At the DFT-r2SCAN level, trigonal Pb$_3$GeSn$_2$ (P3m1) shows a near-Fermi-level density of states (DOS, window half-width ≈ 0.2 eV) of 0.174 states/eV per atom. According to DFT-r2SCAN, HfAlSi (Fdd2) has a near-Fermi-level density of states (DOS, window half-width ≈ 0.2 eV) of 0.621 states/eV per atom, an unscreened plasma energy averaged over polarisation directions of 5.352 eV and a mean ρ$_0$ × λ over crystal directions of 10.28 10⁻¹⁶ Ω m². At the r²SCAN+rVV10 level, rhombohedral AgZn$_2$Ga (R3m) (+3.38% shear strain between [1-100] and [11-20]) shows a near-Fermi-level density of states (DOS, window half-width ≈ 0.2 eV) of 0.263 states/eV per atom and a ⟨v$_F$⟩ of 10.34 10⁵ m/s. At the r²SCAN+rVV10 level, trigonal ordered PtSe$_{1.5}$Te$_{0.5}$ (P3m1) (at 0.5 GPa) shows a near-Fermi-level density of states (DOS, window half-width ≈ 0.2 eV) of 0.266 states/eV per atom. According to r²SCAN+SOC, orthorhombic TaVGa$_2$ (Amm2) (-0.8% biaxial strain in the (001) plane) has a near-Fermi-level density of states (DOS, window half-width ≈ 0.2 eV) of 0.303 states/eV per atom, a ⟨v$_F$⟩ of 3.625 10⁵ m/s, an energy difference ΔE with respect to the unstrained lattice of 1.707 meV/atom and a mean biaxial stress (tension positive) of -2.178 GPa. At the DFT-HSE06 level, tetragonal CoFe$_8$ (I4/mmm) shows a near-Fermi-level density of states (DOS, window half-width ≈ 0.2 eV) of 0.877 states/eV per atom. According to LDA (VWN), A15 Ta$_3$Au (Pm$\bar{3}$n) (+1% uniaxial strain along [001]) has a near-Fermi-level density of states (DOS, window half-width ≈ 0.2 eV) of 1.494 states/eV per atom. At the DFT-PBEsol level, tetragonal LaPd$_2$GeSi (I4mm) shows a near-Fermi-level density of states (DOS, window half-width ≈ 0.2 eV) of 0.549 states/eV per atom, an isotropic shear modulus μ (Hill approximation) of 51.42 GPa, a Hill-averaged Young's modulus of 135.7 GPa, an elastic stiffness coefficient c$_{11}$ of 192.0 GPa, an elastic stiffness coefficient c$_{12}$ of 70.55 GPa and an elastic stiffness coefficient c$_{13}$ of 104.7 GPa.